Computed values

SiH(SiH₃)₂⁺ formation from gas-phase Si₃H₈ (e⁻ + Si₃H₈ → SiH(SiH₃)₂⁺ + H + 2e⁻) by r2SCAN-D4//ωB97X-D3(BJ) (remark: not checked against measurements) → 0 K thermochemical limit for the reaction 11.05 eV
bare a-InGaZnO₄, F atom (bonded to Zn of the surface) of intact adsorbed ClF3, adsorbate coverage of 0.86 per nm² by HSE06 ΔSCF on r2SCAN+rVV10 geometries (remark: not checked against measurements; one small patch, and a learned potential made the glass; partly dissociated, with a bond stretched by over 18%; at best metastable, as a reacted form is lower) → F 1s XPS peak shift on the binding-energy scale (zero at F bonded to Cl in gas-phase ClF₃, with its heavy neighbor 1.71 Å away) -2.54 eV